Computed values

- Sr12P5N2 (C2/m): r2SCAN+rVV10 interstitial electron count per f.u. 0.19
- Sr$_5$SbP$_2$ (I4/mcm): r2SCAN+rVV10 interstitial electron count per f.u. 0.36